DFT results

SrTiO3 (strontium titanate) (P4mm)
functional: GGA-PBEsol
crystal density: 5.137 g/cc
mean NN distance: 2.084 Å
lattice constant a: 3.897 Å
c lattice constant: 3.905 Å
average distance from the Sr site to its 12 nearest neighbors: 2.758 Å
expt.: SrTiO3 (isometric, Pm-3m): density 5.13 g/cm³ (single crystal)